Q: What does r2SCAN+rVV10 give for the reaction NH2* → NH* + H* (decomposition of an adsorbed fragment; the group's H moves to a surface C atom that is bonded to its site) at two bonded surface atoms (C-NH2 and bare C) on diamond(110) otherwise covered with H (computational cell spanning 1.07 nm^2) (remark: this method missed its lab check on barriers)?
A: The activation barrier is 1.72 eV and the reverse barrier is 1.72 eV.